Calculated properties

r2SCAN+rVV10 with independent particles and HSE06's gap, at long wavelengths predicts that Cd2(PO4)(OH) (space group P-1) (gap: HSE06, wavelength: 589, thickness: 500) has a long-wave refractive index by independent particles of 1.70 and a long-wave birefringence by independent particles of 0.037.

r2SCAN with independent particles and HSE06's gap, at long wavelengths predicts that wurtzite BAs (space group P63mc) (gap: HSE06, wavelength: 589, thickness: 500) has a long-wave refractive index by independent particles of 2.92 and a long-wave birefringence by independent particles of 0.081. In the lab, BAs (zincblende, F-43m) shows a refractive index of 3.04 (at 908 nm).